DFT results

- MgWRh₂ (space group Cmmm): HSE06 hybrid DFT calculated band-gap energy 0.00 eV
- WPtCu (space group P4/nmm): DFT (PBEsol) (remark: without LO-TO splitting) highest-frequency Γ mode without LO–TO splitting 237 cm^-1